| crystal | space group | system | method | energy of formation with atoms fixed at their unrelaxed positions [eV] | net moment change [μB] |
|---|---|---|---|---|---|
| LaPt2Si2 | P4/nmm, no. 129 | neutral missing Si atom, 2b site (0.75, 0.25, 0.5), under Si-rich conditions | DFT (r2SCAN) | 1.80 | 0.0 |
| InGa3O6 | P-1, no. 2 | neutral missing Ga atom, Ga-rich chemical potentials, position 2i, (x, y, z) = (0.11, 0.17, 0.71) | DFT (r2SCAN) | 10.23 | 1 |
| Sc2Se3 | Fddd, no. 70 | neutral missing Se atom, Wyckoff 16e, x = 0.37, y = 0.12, z = 0.12, selenium-rich growth conditions | DFT (r2SCAN) | 4.25 | 0.0 |
| Mg2CrRh5B2 | P4/mbm, no. 127 | neutral missing Cr atom, Cr-rich | DFT (r2SCAN) | 2.01 | 3.1 |